Calculated properties

[PBEsol ΔSCF on r2SCAN+rVV10 geometries] 0.5 ML O(3-fold hollow)/Mo(110)-(2×1), F atom (bonded to B; one of 2 alike) of intact adsorbed BF3, coverage 0.89 per nm² (remark: not checked against measurements): ΔBE(F 1s) vs. F bonded to B in BF3(g) (adsorbate-free surface work function Φ added) = -3.89 eV
[r2SCAN+rVV10] tetragonal (P42/nmc) ZrO2 with Lu on 18.8% of the cation sites and compensating vacancies on 4.69% of the O sites, stress-free, one quasi-random Zr26Lu6O61 cell (remark: this method missed its lab check; the polar phase is strongly distorted; nearer to cubic than to tetragonal): E − E_Pca2_1 = -63.3 meV per formula unit
[binary-encounter-Bethe (BEB) theory on Hartree-Fock orbitals with an ωB97M-V threshold] gaseous WCpH, name: (cyclopentadienyl)hydridotungsten (remark: not checked against measurements; Hartree-Fock's electronic state may differ from DFT's): electron-impact total ionization cross section (TICS) at 50 eV = 16.7 Å², electron-impact total ionization cross section (TICS) at 70 eV = 17.2 Å², electron-impact total ionization cross section (TICS) at 100 eV = 16.5 Å², electron-impact total ionization cross section (TICS) at 200 eV = 12.9 Å², electron-impact total ionization cross section (TICS) at 500 eV = 7.50 Å², electron-impact total ionization cross section (TICS) at 1000 eV = 4.53 Å²
[ωB97X-D3(BJ)] gas-phase abstraction Ir(MeCp)(chd) + H → Ir(cyclo[C(CH2)CHCHCHCH])(chd) + H2, chd: 1,3-cyclohexadiene: length of the reacting C–H bond in the first reactant = 1.10 Å, Mayer bond order in reactant 1 of the C–H bond involved in the reaction = 0.96, Hirshfeld partial charge on the Ir atom of the first reactant = 0.15 e, partial charge on the reacting carbon atom of the first reactant (Hirshfeld) = -0.11 e